DFT results

Compound	Symmetry	System	Functional	Remark	Isotropic component of the ¹⁷⁷Hf hyperfine tensor [MHz]	¹⁷⁷Hf dipolar HFC A_dip (A∥ = A_iso + 2A_dip) [MHz]
HfO2	Pca2_1, no. 29	In(Hf), charge +1, spin 1, about C1 symmetry, nucleus: Hf with 7 O at 2.03 to 2.18 Å, 3.16 Å from the atom with the most spin	PBEsol on HSE06 geometries	a lower, rearranged state exists; the electron may be partly the host's own; the isotropic part lacks core polarization	-10.6	0.29
ordered Hf0.5Zr0.5O2	Pc, no. 7	Al(Zr)-W(Hf) associate, polar orthorhombic phase, Hf and Zr in alternate (001) planes, charge -1, spin 1, about C1 symmetry, nucleus: Hf with 7 O at 2.05 to 2.24 Å, 3.46 Å from the atom with the most spin	DD-PBE0 on HSE06 geometries	hardly checked against measurements for such a metal; the isotropic part lacks core polarization	7.07	0.32
zircon-type HfSiO4	-	Si(Hf)-Y(Hf) associate, charge -2, spin 1/2, about C1 symmetry, nucleus: Hf with 8 O at 2.03 to 2.31 Å, 3.45 Å from the atom with the most spin	r2SCAN on HSE06 geometries	the isotropic part lacks core polarization	-1.86	-0.05